Simulation summary

L21 TiCo2Al, tungsten-on-titanium substitution, 12.5% W; PBEsol+SOC; DOS within ~0.4 eV of E_F 0.601 states/eV per atom; cell spin magnetic moment 9.759 μB; highest spin moment of any atom 0.701 μB; highest atom-resolved orbital moment m_L in absolute value 0.041 μB
tetragonal Ca2La4As3N2 in No. 139, neutral interstitial oxygen, 33-atom cell; GGA-PBEsol; DOS within ~0.4 eV of E_F 0.143 states/eV per atom